Q: What does PBEsol give for CoPt2Ni2 (R3m, no. 160)?
A: The average DOS within approximately ±0.2 eV of the Fermi level is 1.335 states/eV per atom, the spin polarization near the Fermi level is -64.33 %, the modulus of rigidity (Hill average) is 103.8 GPa, the Hill-averaged Young's modulus is 273.1 GPa, the elastic stiffness c11 is 444.8 GPa and the elastic stiffness c12 is 178.5 GPa.

Q: What does HSE06 give for a (101) slab of RhSn2 (around 11 angstroms thick, outermost tin swapped out for lead)?
A: The average DOS within approximately ±0.2 eV of the Fermi level is 0.442 states/eV per atom.

Task: estimate the vdW-DF-cx result for the (110) surface plane of MoRh2Al (P4/mmm, no. 123) (4.0 Å thick film).
Answer: average DOS within approximately ±0.2 eV of the Fermi level 1.104 states/eV per atom

Q: What does r2SCAN give for Ti2V2C3N (R-3m)?
A: The average DOS within approximately ±0.2 eV of the Fermi level is 0.440 states/eV per atom.

Q: What does optB88-vdW give for the (110) surface of CrB-type YGe (Cmcm) (3.9 Å film)?
A: The average DOS within approximately ±0.2 eV of the Fermi level is 1.138 states/eV per atom.

Task: estimate the mBEEF result for the (100) surface plane of MoPtNi2 (I4/mmm, no. 139) (7.5 Å thick film).
Answer: average DOS within approximately ±0.2 eV of the Fermi level 0.864 states/eV per atom

Q: What does WC give for CrAl3 (P6_3/mmc, no. 194)?
A: The average DOS within approximately ±0.2 eV of the Fermi level is 0.443 states/eV per atom, the spin polarization near the Fermi level is 0.39 % and the largest atomic spin magnetic moment is 2.350 μB.

Task: estimate the SG4 result for the (100) surface plane of CaNbIr2Al (I-4m2, no. 119) (6.2 Å thick film).
Answer: average DOS within approximately ±0.2 eV of the Fermi level 0.730 states/eV per atom